Calculated properties

Formula; Symmetry; Theory; Strongest infrared line [cm-1]; Strongest infrared line's intensity [km/mol]; Total infrared intensity [km/mol]; Highest polar longitudinal frequency [cm-1]
zirconium tin oxide ZrSnO4; I-4m2; r2SCAN meta-GGA; 522; 3572; 6171; 770
CoVO3; P-1; r²SCAN+U and HSE06; 542; 1066; 5533; 824